{"formula": "amorphous SiO2 surface with an OH density of 4.1 nm⁻²", "case": "etch step (*O)3Si(OH) + HF(g) → (*O)3SiF + H2O(g) (HF replacing OH, with a neighbouring group of the surface as the proton's relay), Si site, starting Si-O bonds (Å): 1.59, 1.61, 1.64, 1.65, cell 1.45 nm²", "xc": "transition-state theory on RPBE//r2SCAN+rVV10", "remark": "r2SCAN+rVV10 missed its lab check on barriers; one patch of a glass that a learned potential made; one site of one small amorphous model; the surface is metastable, as it has a lower form", "log10 of the rate of crossing the barrier in s⁻¹ (from the gas at 1 Torr, per free site, 250 °C)": -2.9, "log10 of the rate of crossing the barrier in s⁻¹ (from the gas at 1 Torr, per free site, 600 °C)": -1.0, "log10 of the rate constant of crossing the barrier in s⁻¹ (from the adsorbed state, 25 °C)": -4.0, "log10 of the rate constant of crossing the barrier in s⁻¹ (from the adsorbed state, 250 °C)": 2.6, "log10 of the rate constant of crossing the barrier in s⁻¹ (from the adsorbed state, 600 °C)": 6.1}
{"formula": "otherwise hydrogen-terminated Si(001) 2x1 surface", "case": "reaction GeH3CH3(g) → GeH2CH3* + H* (dissociative adsorption) at the two atoms of one dimer (bare Si and bare Si), periodic surface cell, 2.36 nm²", "xc": "transition-state theory on HSE06-D3(BJ)//r2SCAN+rVV10 with a ωB97M-V cluster correction", "remark": "r2SCAN+rVV10 missed its lab check on barriers", "log10 of the rate of crossing the barrier in s⁻¹ (from the gas at 1 Torr, per free site, 400 °C)": 2.5, "log10 of the rate of crossing the barrier in s⁻¹ (from the gas at 1 Torr, per free site, 600 °C)": 2.3, "log10 of the rate of crossing the barrier in s⁻¹ (from the gas at 1 Torr, per free site, 800 °C)": 2.3, "log10 of the rate of crossing the barrier in s⁻¹ (from the gas at 1 Torr, per free site, 1000 °C)": 2.3, "log10 of the rate constant of crossing the barrier in s⁻¹ (from the adsorbed state, 400 °C)": 9.2, "log10 of the rate constant of crossing the barrier in s⁻¹ (from the adsorbed state, 600 °C)": 9.8}